Compound	Symmetry	Method	Shortest Ta–neighbor distance in the first coordination shell [Å]	Longest Ta–neighbour distance in the first coordination sphere [Å]
TiHfTaGe6	P2, monoclinic	r2SCAN	2.693	2.893
M'-lutetium orthotantalate	P2/c, monoclinic	r2SCAN	1.869	2.200
TaMo5	P2/m, monoclinic	r2SCAN	2.757	2.760